First-principles data

second transition state in the aqueous cleavage of the Si-Si bond of SiF3-SiH2PH2 (a cluster model of phosphorus-doped silicon) by F⁻, 3 further explicit waters, etchant at 1 mol/L, associative path; at this point: Si-O forms by B3LYP-D4/C-PCM -> Si–Si distance to the leaving group 2.357 angstrom, imaginary frequency (absolute value) 71 cm-1, interatomic distance r(Si-O) for the developing bond 2.522 angstrom, angle θ between the incipient bond and the bond to the leaving group (LG) 78 deg
reaction of RuCl4 with Si2Cl6 to form Ru(SiCl3)Cl3 and SiCl4 in the gas phase by ωB97X-D3(BJ) -> length of the reacting Si–Si bond in the second reactant 2.31 angstrom, second-reactant Si–Si Mayer bond order for the bond that reacts 0.90, q(Si) (Hirshfeld, reacting atom of reactant 2) 0.24 e
second transition structure for HO2⁻ oxidation of the Si-Si bond in water, SiF3-SiH2F cluster model of silicon, 3 further explicit waters, etchant at 1 mol/L, multistep oxidation; at this point: Si-O forms, Si-O breaks and H transfer by B3LYP-D4/C-PCM -> Si–Si distance to the leaving group 2.378 angstrom, imaginary frequency (absolute value) 590 cm-1
second transition state in the aqueous oxidation of the Si-Si bond of SiF2-Si on an edge of a ten-atom cage cut from silicon and capped with H, as on a (100) face (a cluster model of silicon) by H2O2 with NH3, 3 further explicit waters, etchant at 1 mol/L, its parts already together, multistep oxidation; at this point: Si-O forms, Si-Si breaks and O-O breaks by B3LYP-D4/C-PCM -> Si–Si distance to the leaving group 2.483 angstrom, imaginary frequency (absolute value) 257 cm-1
intermediate 1 in the cleavage of the Si-Si bond of SiH(SiH3)2-SiH3, a cluster model of silicon, by F⁻ in water, 2 further explicit waters, etchant at 1 mol/L, associative path; at this point: adduct by B3LYP-D4/C-PCM -> Si–Si distance to the leaving group 2.341 angstrom, interatomic distance between Si and F in the new bond 1.886 angstrom, bond angle between the newly attached and departing groups 92 deg
second transition structure for HO2⁻ oxidation of the Si-Si bond in water, SiF3-SiH(SiH3)2 cluster model of silicon, 3 further explicit waters, etchant at 1 mol/L, multistep oxidation; at this point: Si-O forms, Si-Si breaks, O-O breaks and H transfer by B3LYP-D4/C-PCM -> Si–Si distance to the leaving group 2.495 angstrom, imaginary frequency (absolute value) 465 cm-1
third transition state in the aqueous cleavage of the Si-Si bond of SiH2(SiH3)-SiH3 (a cluster model of silicon) by F⁻, 2 further explicit waters, etchant at 1 mol/L, associative path; at this point: Si-O forms and H transfer by B3LYP-D4/C-PCM -> Si–Si distance to the leaving group 4.282 angstrom, imaginary frequency (absolute value) 644 cm-1, interatomic distance r(Si-O) for the developing bond 2.123 angstrom, angle θ between the incipient bond and the bond to the leaving group (LG) 43 deg
first intermediate in the aqueous cleavage of the Si-Si bond of Si(OH)F-Si on an edge of a ten-atom cage cut from silicon and capped with H, as on a (100) face (a cluster model of silicon) by acid hydrolysis with H3O⁺, 3 further explicit waters, etchant at 1 mol/L, associative path; at this point: adduct by B3LYP-D4/C-PCM -> Si–Si distance to the leaving group 2.354 angstrom